DFT (r2SCAN) predicts that the recoil ejection of F from the surface of initially bare TiN(100), then modified (N replaced by 3 F: 1.4 per nm²) (kick along the outward normal to the F atom, which has 1 F-Ti bond to the surface and is outermost, 0.71 nm² cell at 0 K) has a pre-recoil F–Ti bond distance between the kicked species and the surface of 1.83 Å, a q_Bader of the kicked F (before the kick) of -0.69 e and an avg. Bader charge (bonded Ti neighbors, pre-kick) of 1.96 e.